Crystal	Space group	System	Functional	N(E) within ~0.4 eV of EF [states/eV per atom]
ordered PtS0.75Se1.25	P3m1, #156	Cl_S (site 1 of 3), 1 out of 9	vdW-DF-C09	0.268
C15 CaPt2	-	Zn_Pt, 1 out of 16	AM05	0.550